DFT results

Calculations on one Ne atom in amorphous SnO2 (at one cell's bottleneck, in a ring of 5 Sn and 5 O atoms, centred 1.67 Å from the nearest atom of the undisturbed glass, closest contact Ne to O 2.22 Å) with PBE0-D3(BJ) on r2SCAN+rVV10 geometries (remark: not checked against measurements; a learned potential made the glass) yield a barrier to permeation (highest point of the easiest path through the glass, relative to the free gas) of 1.90 eV and a barrier to diffusion (highest point of the easiest path through the glass, relative to the lowest site) of 1.56 eV.
With PBE0-D3(BJ) on r2SCAN+rVV10 geometries, we obtain for one Ne atom in non-crystalline Ga2O3 (remark: not checked against measurements; a learned potential made the glass; in some cells the barrier is only a lower bound for its path, or one of the path's saddles is unconfirmed, so the barrier may be too low, or a lower path may be missing) a barrier to permeation (highest point of the easiest path through the glass, relative to the free gas, median over 5 cells) of 2.47 eV and a barrier to diffusion (highest point of the easiest path through the glass, relative to the lowest site, median over 5 cells) of 2.39 eV.
With rev-vdW-DF2 on r2SCAN+rVV10 geometries, we obtain for one He atom in non-crystalline GeSe (at the bottleneck of one simulation cell, centered 1.94 Å from the nearest atom of the unperturbed glass, shortest guest–host contact He···Ge 2.47 Å) (remark: not checked against measurements; a learned potential made the glass) a barrier to permeation (highest point of the easiest path through the glass, relative to the free gas) of 0.68 eV and a barrier to diffusion (highest point of the easiest path through the glass, relative to the lowest site) of 0.45 eV.
With rev-vdW-DF2 on r2SCAN+rVV10 geometries, we obtain for one N2 molecule in non-crystalline As2Se3 (at the bottleneck of one simulation cell, centered 2.36 Å from the nearest atom of the unperturbed glass, shortest guest–host contact N···Se 2.76 Å) (remark: not checked against measurements; a learned potential made the glass; one of the path's saddles is unconfirmed, so the barrier may be too low; a lower path may be missing) a barrier to permeation (highest point of the easiest path through the glass, relative to the free gas) of 0.99 eV and a barrier to diffusion (highest point of the easiest path through the glass, relative to the lowest site) of 1.09 eV.
With r2SCAN+rVV10, we obtain for one N2 molecule in non-crystalline Al3O3N (at one cell's bottleneck, in a ring of 5 Al, 1 N and 4 O atoms, centred 0.92 Å from the nearest atom of the undisturbed glass, closest contact N to O 2.19 Å) (remark: not checked against measurements; a learned potential made the glass; bonds of the glass change; for the intact gas, which may also react with the glass; the gas is partly an ion, which semilocal DFT favours; one of the path's saddles is unconfirmed, so the barrier may be too low) a barrier to permeation (highest point of the easiest path through the glass, relative to the free gas) of 4.16 eV, a barrier to diffusion (highest point of the easiest path through the glass, relative to the lowest site) of 2.53 eV and a zero-point correction to the barrier to permeation of 0.07 eV.
With r2SCAN on r2SCAN+rVV10 geometries, we obtain for one triplet O2 molecule in amorphous La2Si2O7 (remark: not checked against measurements; a learned potential made the glass; the search can miss sites where the gas takes an electron or reacts; in some cells one of the path's saddles is unconfirmed, so the barrier may be too low, or a lower path may be missing, or the barrier is only a lower bound for its path) a barrier to permeation (highest point of the easiest path through the glass, relative to the free gas, median over 5 cells) of 2.09 eV and a barrier to diffusion (highest point of the easiest path through the glass, relative to the lowest site, median over 5 cells) of 1.72 eV.
Calculations on one CO molecule in non-crystalline GeSe2 (at the bottleneck of one simulation cell, centered 2.44 Å from the nearest atom of the unperturbed glass, shortest guest–host contact C···Se 2.56 Å) with r2SCAN+rVV10 (remark: not checked against measurements; a learned potential made the glass; a lower path may be missing) yield a barrier to permeation (highest point of the easiest path through the glass, relative to the free gas) of 0.79 eV and a zero-point correction to the barrier to permeation of 0.04 eV.
Calculations on one He atom in non-crystalline In2O3 (at one cell's bottleneck, in a ring of 4 In and 4 O atoms, centred 1.41 Å from the nearest atom of the undisturbed glass, closest contact He to In 2.17 Å) with rev-vdW-DF2 on r2SCAN+rVV10 geometries (remark: not checked against measurements; a learned potential made the glass; bonds of the glass change) yield a barrier to permeation (highest point of the easiest path through the glass, relative to the free gas) of 1.48 eV and a barrier to diffusion (highest point of the easiest path through the glass, relative to the lowest site) of 1.22 eV.
Calculations on one CO2 molecule in amorphous GeS2 (at one cell's bottleneck, centred 2.67 Å from the nearest atom of the undisturbed glass, closest contact C to S 2.88 Å) with rev-vdW-DF2 on r2SCAN+rVV10 geometries (remark: not checked against measurements; a learned potential made the glass) yield a barrier to permeation (highest point of the easiest path through the glass, relative to the free gas) of 0.38 eV and a barrier to diffusion (highest point of the easiest path through the glass, relative to the lowest site) of 0.58 eV.
Calculations on one He atom in amorphous SiOₓ with x = 1.5 (modelled as Si44O66) with r2SCAN+rVV10 (remark: not checked against measurements; the glass is a bond-switching model) yield a barrier to permeation (highest point of the easiest path through the glass, relative to the free gas, median over 5 cells) of 0.17 eV, a barrier to permeation with zero-point energy (highest point of the easiest path through the glass, relative to the free gas, median over 5 cells) of 0.21 eV, a barrier to diffusion (highest point of the easiest path through the glass, relative to the lowest site, median over 5 cells) of 0.22 eV and a barrier to diffusion with zero-point energy (highest point of the easiest path through the glass, relative to the lowest site, median over 5 cells) of 0.24 eV.
Calculations on one H2O molecule in non-crystalline Hf2Si2O5N2 with PBE0-D3(BJ) on r2SCAN+rVV10 geometries (remark: not checked against measurements; a learned potential made the glass; for the intact gas, which may also react with the glass; may be too low, as a cell with no path isn't counted; in some cells the gas reacts beyond the saddle, or a lower path may be missing) yield a barrier to permeation (highest point of the easiest path through the glass, relative to the free gas, median over 4 cells) of 1.89 eV and a barrier to diffusion (highest point of the easiest path through the glass, relative to the lowest site, median over 4 cells) of 2.93 eV.
Calculations on one H2O molecule in non-crystalline Na2Si2O5 (at one cell's bottleneck, in a ring of 4 Na, 2 Si and 6 O atoms, centred 0.4 Å from the nearest atom of the undisturbed glass, closest contact H to O 1.60 Å) with r2SCAN+rVV10 (remark: not checked against measurements; a learned potential made the glass; bonds of the glass change; for the intact gas, which may also react with the glass; a lower path may be missing) yield a barrier to permeation (highest point of the easiest path through the glass, relative to the free gas) of 0.16 eV, a barrier to diffusion (highest point of the easiest path through the glass, relative to the lowest site) of 1.37 eV and a zero-point correction to the barrier to permeation of 0.12 eV.
With PBE0-D3(BJ) on r2SCAN+rVV10 geometries, we obtain for one Ar atom in non-crystalline ZrSiO4 (at one cell's bottleneck, in a ring of 5 Zr, 4 Si and 9 O atoms, centred 1.83 Å from the nearest atom of the undisturbed glass, closest contact Ar to O 2.57 Å) (remark: not checked against measurements; a learned potential made the glass; bonds of the glass change) a barrier to permeation (highest point of the easiest path through the glass, relative to the free gas) of 1.76 eV and a barrier to diffusion (highest point of the easiest path through the glass, relative to the lowest site) of 1.37 eV.
Calculations on one N2 molecule in non-crystalline TiSi2O6 (at one cell's bottleneck, in a ring of 2 Ti, 4 Si and 6 O atoms, centred 1.89 Å from the nearest atom of the undisturbed glass, closest contact N to O 2.52 Å) with r2SCAN+rVV10 (remark: not checked against measurements; a learned potential made the glass) yield a barrier to permeation (highest point of the easiest path through the glass, relative to the free gas) of 1.03 eV, a barrier to diffusion (highest point of the easiest path through the glass, relative to the lowest site) of 1.32 eV and a zero-point correction to the barrier to permeation of 0.06 eV.